Task: estimate the r2SCAN+rVV10 result for a freestanding (110)-oriented monoclinic Hf0.5Zr0.5O2 (P21/c) thin film with a thickness of 8 cation layers (Hf/Zr/Hf/Zr plane sequence, bare faces) (remark: not checked against measurements).
Answer: mean cation Bader charge in cation layer 1 (counted from the face with the higher vacuum level) 2.59 e, mean cation Bader charge in cation layer 2 (counted from the face with the higher vacuum level) 2.64 e, mean cation Bader charge in cation layer 3 (counted from the face with the higher vacuum level) 2.66 e, mean cation Bader charge in cation layer 4 (counted from the face with the higher vacuum level) 2.66 e, mean cation Bader charge in cation layer 5 (counted from the face with the higher vacuum level) 2.66 e and mean cation Bader charge in cation layer 6 (counted from the face with the higher vacuum level) 2.66 e

Q: What does r2SCAN+rVV10 give for a vacuum-separated ZrO2 (101) slab containing 8 cation planes and constructed from the non-centrosymmetric orthorhombic structure (space group Pca2_1) (c as the polar axis, biaxial strain of +3%, no adsorbates) (remark: not checked against measurements; it may have no barrier to the lower form; only metastable)?
A: The mean cation Bader charge in cation layer 1 (counted from the polarization's positive face) is 2.58 e, the mean cation Bader charge in cation layer 2 (counted from the polarization's positive face) is 2.67 e, the mean cation Bader charge in cation layer 3 (counted from the polarization's positive face) is 2.67 e, the mean cation Bader charge in cation layer 4 (counted from the polarization's positive face) is 2.68 e, the mean cation Bader charge in cation layer 5 (counted from the polarization's positive face) is 2.69 e and the mean cation Bader charge in cation layer 6 (counted from the polarization's positive face) is 2.69 e.

Q: What does r2SCAN+rVV10 give for a free-standing (100) film of 4 cation layers cut from body-centred tetragonal (P42/mnm) ZnO (indexed with a = 5.5 Å, b = 5.5 Å, c = 3.3 Å, no adsorbates) (remark: not checked against measurements)?
A: The mean cation Bader charge in cation layer 1 (counted from the surface, mean of both faces) is 1.26 e and the mean cation Bader charge in cation layer 2 (counted from the surface, mean of both faces) is 1.27 e.

Task: estimate the r2SCAN+rVV10 result for a (0001)-cut slab of B4 (wurtzite, P63mc) AlN with 6 cationic layers and vacuum on both sides (2×2 in-plane cell, positive termination decorated with F⁻ and negative termination with H⁺, 3 of each per 33 Å²) (remark: not checked against measurements).
Answer: mean cation Bader charge in cation layer 1 (counted from the polarization's positive face) 2.44 e, mean cation Bader charge in cation layer 2 (counted from the polarization's positive face) 2.41 e, mean cation Bader charge in cation layer 3 (counted from the polarization's positive face) 2.41 e, mean cation Bader charge in cation layer 4 (counted from the polarization's positive face) 2.41 e, mean cation Bader charge in cation layer 5 (counted from the polarization's positive face) 2.41 e and mean cation Bader charge in cation layer 6 (counted from the polarization's positive face) 2.41 e